Computed values

Within r2SCAN meta-GGA, Ca$_{4}$SeTe$_{3}$ (space group Cmmm) is found to have a ΔE$_{f}$ of -2.00 eV/atom.
Ti$_{2}$Ta$_{2}$Nb$_{2}$C$_{3}$ (space group C2/m) (+0.75% (001) biaxial strain) was studied in r2SCAN meta-GGA, where its lattice constant a equals 10.99 Å, its b lattice parameter equals 3.154 Å, its lattice constant c equals 7.464 Å, its crystal density equals 9.069 g/cm³, its mean nearest-neighbour distance equals 2.145 Å and its minimum first-shell distance around Ta equals 2.162 Å.
Within PET-OMAD-S+D3(BJ) (machine-learned potential), AgAlGeS$_{4}$ (space group I$\bar{4}$) (uniaxial strain ε = +2% along [001]) is found to have an atomic volume of 20.8 Å^3/atom.
Within PET-OMat-S (machine-learned potential), NbNi$_{2}$Ag$_{3}$Al$_{2}$ (space group P3m1) is found to have a frequency of the lowest Γ-point optical mode (negative values denote imaginary frequencies) of 70.68 cm-1.
Mo$_{3}$Al$_{3}$Co$_{2}$ (space group Pmm2) was studied in optPBE-vdW, where its near-Fermi-level density of states (DOS, window half-width ≈ 0.2 eV) equals 0.892 states/eV per atom, its spin polarisation near the Fermi level equals -6.62 % and its largest single-site spin moment (m$_{max}$) equals 0.224 μB.
Cr$_{3}$AlN$_{2}$ (space group P6$_{3}$/mmc) was studied in SevenNet-l3i5 (machine-learned potential), where its C$_{44}$ equals 48.87 GPa, its Poisson's ratio ν$_{H}$ in the Hill approximation equals 0.325, its longitudinal sound speed in the polycrystalline material equals 5.602 km s⁻¹, its shear sound speed (polycrystalline) equals 2.856 km s⁻¹ and its θ$_{D}$^el equals 431.4 K.
TaNb2Co2Al7 (space group Cm) (+1.5% uniaxial strain along [010], other dimensions held) was studied in rMS-RPBEl, where its near-Fermi-level density of states (DOS, window half-width ≈ 0.4 eV) equals 0.638 states/eV per atom.
SnTe$_{3}$ (space group Cmcm) was studied in DFT-LDA (remark: doubtful: it relaxed to a cell whose proportions differ from the given one's by over 8%), where its calculated band gap E$_{g}$ equals 0.00 eV.